LAK + Boltzmann transport with a constant mean free path gives Na2CdSn (P63/mmc) (r2SCAN-optimized geometry) (remark: the same calculation in r2SCAN missed its lab check; its Fermi surface is small, so slight doping could change this greatly; so anisotropic that a polycrystal's value can lie far from the mean) an apparent carrier density from the size of the mean Hall coefficient at 295 K of 0.0374 ×10²² cm⁻³ and a Hall mobility at 295 K per nm of mean free path of 4.70 cm²/(V s).
r²SCAN gives the Mg–vacancy complex (Mg_In–V_O) in c-indium oxide (charge +1, on the In site with 6 O at 2.13 to 2.23 Å, atom: Mg with 5 O at 2.01 to 2.13 Å, part of the defect) a Bader charge of Mg (ground state) of 1.68 e.
BEEF-vdW on rev-vdW-DF2 geometries predicts that an ordered monolayer of the carboxylic acid C11H5F17O2 (R-COOH → RCOO* + H*, R = 1H,1H,2H,2H-perfluorodecyl, H* on a surface anion) on TiO2 (anatase, (101) surface, no adsorbates) (Γ = 2.07 molecules nm⁻², 2/cell) (remark: not checked against measurements) has a reaction energy per molecule (from the uncoated surface and the gas, negative if favourable) of -1.71 eV.
ωB97X-D3(BJ) gives the Al(CH3)2Cl···SiH2Cl2 precursor complex on the gas-phase silylation pathway to Al(SiHCl2)(CH3)2 + HCl (spin singlet) a Al-Cl distance (bond that the reaction breaks) of 2.15 Å, a Al-Cl Mayer bond order (bond that the reaction breaks) of 0.99, a H-Si distance (bond that the reaction breaks) of 1.46 Å, a H-Si Mayer bond order (bond that the reaction breaks) of 0.95, a Al-Si distance (bond that the reaction forms) of 3.54 Å and a Al-Si Mayer bond order (bond that the reaction forms) of 0.00.
r2SCAN+rVV10 predicts that chlorine adatom on a clean silver (111) surface (at an adsorbate coverage of 0.87 per square nanometre) (remark: this method missed its lab check) has an adsorption energy (negative if bound) of -3.35 eV and an adsorption energy (against half a free Cl2 molecule) of -2.04 eV.
optB88-vdW//r2SCAN+rVV10 gives the reaction [CH3O3S]* + Ru(tmm)(CO)3 → [CH3O3S]Ru(tmm)(CO)2* + CO (Ru(tmm)(CO)3 = tricarbonyl(trimethylenemethane)ruthenium) at a full inhibitor layer of methanesulfonic acid (bound by MeSO3H + NH2* → CH3SO3* + NH3; 3.4 per nm²), less one molecule per cell, on amorphous Si3N4 surface with 4.3 NH2 nm⁻² and 4.3 NH nm⁻² (surface cell area 1.16 nm²) (remark: not checked against measurements; its edge-sharing tetrahedra may be unusually reactive; one patch of a glass that a learned potential made; the slab has a lower form) a reaction energy (from the separated reactants to the adsorbed products) of 0.59 eV and a reaction energy (from the separated reactants to the separated products) of 0.83 eV.
r²SCAN predicts that an O atom (bonded to 1 In and 3 Zn at 1.97 to 2.42 Å) in amorphous In-Ga-Zn-O (In:Ga:Zn = 1:1:4) (defect-free, melt-quenched sample 1) (remark: such values missed their lab check; a learned potential made the glass) has a quadrupole coupling C_Q of ¹⁷O of -2.68 MHz and a field-gradient asymmetry η of 0.71.
LDA predicts that a stack of MoSe2, WSe2 and WSe2 (bottom to top) in AbA CaC BcB stacking (stacking listed bottom to top, anions in uppercase, layers strained to a common in-plane lattice constant) (remark: not checked against measurements) has a spacing between the facing atomic planes of layers 1 and 2 (from the bottom) of 3.056 Å and a spacing between the facing atomic planes of layers 2 and 3 (from the bottom) of 3.083 Å.
HSE06 at r2SCAN's lattice gives the Ge–N complex (Ge_Si–N_O) in α-quartz silica (P3221) (charge state 0, C1 symmetry) a bond length N-Si (at the defect) of 1.715 Å.
scalar-relativistic ωB97M-V gives an isolated B⁰–Cd⁰ atom pair (zero of energy at infinitely separated atoms, lowest electronic state obtained) (remark: not checked against measurements) an interaction energy (0.125 Å apart) of 10927.8 eV, an interaction energy (0.15 Å apart) of 7948.4 eV, an interaction energy (0.2 Å apart) of 4705.2 eV, an interaction energy (0.25 Å apart) of 2977.2 eV, an interaction energy (0.3 Å apart) of 1956.7 eV and an interaction energy (0.35 Å apart) of 1336.3 eV.
a collision-limit estimate on r2SCAN-D4//PBE0-D3(BJ) gives the gas-phase reaction TaMe5 → TaMe4 + Me (remark: not checked against measurements) a log10 of an upper bound on the high-pressure rate constant in s⁻¹ (200 °C) of -5.0, a log10 of an upper bound on the high-pressure rate constant in s⁻¹ (300 °C) of -0.7 and a log10 of an upper bound on the high-pressure rate constant in s⁻¹ (400 °C) of 2.2.
HSE06 + Boltzmann transport with a constant mean free path gives L12 trinickel silicide (r2SCAN-optimized geometry) (remark: not checked against measurements) a transverse orbital magnetoresistance Δρ/ρ (averaged over three axes, with field times mean free path at 100 T nm) of 0.98 %, a transverse orbital magnetoresistance Δρ/ρ (averaged over three axes, with field times mean free path at 1000 T nm) of 39 %, a longitudinal orbital magnetoresistance Δρ/ρ (averaged over three axes, with field times mean free path at 100 T nm) of 0.15 % and a longitudinal orbital magnetoresistance Δρ/ρ (averaged over three axes, with field times mean free path at 1000 T nm) of 2.6 %.
r2SCAN+rVV10//rev-vdW-DF2 predicts that AlH(CH3)2(ads) + Ti(CH3)Cl3(ads) → AlH(CH3)2Cl(ads) + Ti(CH3)Cl2(ads) on Al-terminated γ-TiAl(110) (remark: the same calculation in rev-vdW-DF2 missed its lab check; the slab's lower magnetic state isn't used) has an activation barrier from the separately adsorbed reactants of 1.16 eV.
r2SCAN+rVV10 gives benzotriazole adsorbed on TiN(100) (clean surface) (surface cell area 1.16 nm²) a change in the cell's dipole moment on adsorption (positive if its positive end points outward) of -0.22 e Å, a change in work function on adsorption of 0.31 eV, a zero-point correction to the adsorption energy of -0.02 eV and a harmonic entropy of adsorption (250 °C, 1 bar) of -193 J/(mol K).
optB88-vdW//rev-vdW-DF2 predicts that the reaction H2O* + O* → 2 OH* on Si-terminated tetragonal MoSi2(112) precovered with 14.5 O per nm² (supercell area of 1.24 nm²) (remark: the same calculation in rev-vdW-DF2 missed its lab check on clean surfaces' barriers; the surface itself rearranges; the layer rearranges into a lower form than its reference; the layer has a lower arrangement that the search missed; may include a further rebuilding of the surface) has a reverse activation barrier from the separately adsorbed products of 0.24 eV.
B2GP-PLYP-D3(BJ)//ωB97X-D3(BJ) predicts that the gas-phase dissociative electron attachment e⁻ + AlMe2(NHMe) → AlMe(NHMe)⁻ + CH3 (remark: not checked against measurements) has a thermochemical threshold energy at 0 K of 2.60 eV.
r²SCAN gives one H atom captured in an O vacancy in a-InGaZnO_x (In:Ga:Zn = 2:1:2) (site-averaged, EF at the CBM, relative to ½O2 and ½H2) (remark: a learned potential made the glass; not checked against measurements) a formation energy (charge +1) of 2.89 eV.
PBEsol + Boltzmann transport gives Mo (Im-3m) a phonon-limited resistivity at 295 K of 5.18 μΩ cm, a phonon-limited resistivity at 373 K of 6.77 μΩ cm and a phonon-limited resistivity at 673 K of 12.8 μΩ cm.
B2GP-PLYP-D3(BJ)//ωB97X-D3(BJ) predicts that H⁺ fragment ion production via e⁻ + GeH2(NH2)2 → GeH(NH2)2 + H⁺ + 2e⁻ in the gas phase (remark: not checked against measurements) has a thermochemical threshold energy at 0 K of 16.96 eV.
RPBE gives a manganese adatom on tantalum (110) (remark: the same calculation in r2SCAN+rVV10 missed its lab check on barriers) a hopping diffusion barrier in the easiest direction of 0.333 eV.
ωB97M-V//ωB97X-D3(BJ) predicts that the gas-phase dissociation NbO(NH2)3⁻ → Nb(NH2)3 + O⁻ (remark: not checked against measurements) has a dissociation energy at 0 K of 6.47 eV.
binary-encounter-Bethe (BEB) theory on Hartree-Fock orbitals with an ωB97M-V threshold gives gaseous SiH3(iBu) (name: isobutylsilane) (remark: not checked against measurements) a peak total electron-impact ionization cross section of 14.8 Å² and an electron energy at the peak of the ionization cross section of 72 eV.
r2SCAN on r2SCAN+rVV10 geometries gives intact adsorbed HfI4 on (OH + H)/Si(100)-(2×1) (one pair per dimer, all OH on one side of the row) (surface concentration Γ = 0.85 nm⁻²) a shift of the vacuum level by the adsorbate (relative to the adsorbate-free surface) of 0.90 eV.
B3LYP-D4/C-PCM gives the second transition state in the aqueous cleavage of the Ge-O bond of GeF3-OSiH3 (a cluster model of SiGe's oxide) by HF2⁻ (3 further explicit waters, etchant at 1 mol/L, associative path; at this point: Ge-F forms and H transfer) a Ge-O distance (bond to the leaving group) of 1.768 Å, a magnitude of the imaginary frequency of 58 cm-1, a Ge-F distance (forming bond) of 3.084 Å and an angle between the forming bond and the bond to the leaving group of 174 degrees.